First-principles data

PBEsol + Landauer transport predicts that Cl substituting for Cu at the Σ5 (310)[001] symmetric tilt grain boundary in θ-CuAl2 (2.2 solute atoms per nm²) (remark: the same calculation in r2SCAN missed its lab check on pure metals' clean boundaries; may include another fault beside the boundary; the solute changed the boundary's structure; may not be converged) has a specific resistance added to the clean boundary's of 0.684 fΩ m², a specific resistance of 1.13 fΩ m², a mean electron reflection probability of 51.9 % and a Landauer conductance per area of 0.4593 ×10¹⁵ S/m².
r²SCAN + Landauer transport predicts that C at the coherent twin boundary of a Σ3 (111)[1-10] symmetric tilt bicrystal of fcc Rh (interstitial, 5.33 solute atoms per nm²) (remark: this method missed its lab check on pure metals' clean boundaries; the solute hardly binds there; the solute's site lies off the boundary plane; may not be converged) has a specific resistance added to the clean boundary's of 0.16 fΩ m², a specific resistance of 0.234 fΩ m², a mean electron reflection probability of 34.1 % and a Landauer conductance per area of 1.459 ×10¹⁵ S/m².
LAK + Landauer transport gives the B-doped Σ5 (001) twist grain boundary of bcc W (interstitial, 1.0 solute atoms per nm²) (remark: the same calculation in r2SCAN missed its lab check on pure metals' clean boundaries; may not be converged) a specific resistance added to the clean boundary's of -0.25 fΩ m², a specific resistance of 2.05 fΩ m², a mean electron reflection probability of 61.5 % and a Landauer conductance per area of 0.3005 ×10¹⁵ S/m².
LAK + Landauer transport predicts that Mg-doped Σ5 (310)[001] symmetric tilt grain boundary in fcc Ir (substituting for Ir, 1.07 solute atoms per nm²) (remark: the same calculation in r2SCAN missed its lab check on pure metals' clean boundaries; may not be converged) has a specific resistance added to the clean boundary's of -0.016 fΩ m², a specific resistance of 0.804 fΩ m², a mean electron reflection probability of 61.8 % and a Landauer conductance per area of 0.7690 ×10¹⁵ S/m².
LAK + Landauer transport gives Ni at the grain boundary of a Σ3 (112)[1-10] symmetric tilt bicrystal of fcc Al (interstitial, 5.12 solute atoms per nm²) (remark: the same calculation in r2SCAN missed its lab check on pure metals' clean boundaries; may not be converged) a specific resistance added to the clean boundary's of 0.236 fΩ m², a specific resistance of 0.587 fΩ m², a mean electron reflection probability of 44.9 % and a Landauer conductance per area of 0.7646 ×10¹⁵ S/m².
r²SCAN + Landauer transport predicts that Cu substituting for Si at the Σ9 (221)[1-10] symmetric tilt grain boundary in fluorite CoSi2 (0.79 solute atoms per nm²) (remark: this method missed its lab check on pure metals' clean boundaries; may not be converged) has a specific resistance added to the clean boundary's of -0.060 fΩ m², a specific resistance of 1.92 fΩ m², a mean electron reflection probability of 61.0 % and a Landauer conductance per area of 0.3169 ×10¹⁵ S/m².
LAK + Landauer transport gives Ta substituting for Ru at the Σ3 (111)[1-10] symmetric tilt grain boundary in CsCl-type RuAl (1.62 solute atoms per nm²) (remark: the same calculation in r2SCAN missed its lab check on pure metals' clean boundaries; may not be converged) a specific resistance added to the clean boundary's of 0.17 fΩ m², a specific resistance of 1.70 fΩ m², a mean electron reflection probability of 70.2 % and a Landauer conductance per area of 0.4125 ×10¹⁵ S/m².
PBEsol + Landauer transport predicts that Zn impurity at the hcp Ru (11-24)[1-100] symmetric tilt GB (substituting for Ru, 3.1 solute atoms per nm²) (remark: the same calculation in r2SCAN missed its lab check on pure metals' clean boundaries; may not be converged) has a specific resistance added to the clean boundary's of -0.059 fΩ m², a specific resistance of 0.682 fΩ m², a mean electron reflection probability of 54.4 % and a Landauer conductance per area of 0.7980 ×10¹⁵ S/m².